At the DFT (r2SCAN) level, a (100) film of Zn2In3 (about 11 Å thick, with Ga for the outermost In) shows a work function Φ of 4.33 eV. At the MACE-MPA-0 (machine-learned potential) level, the neutral point defect V_Pd (4-fold site) in YPd3Al2 (P6_3/mmc, #194) (36-atom supercell, referenced to the pure elements) shows a defect formation energy of 1.96 eV.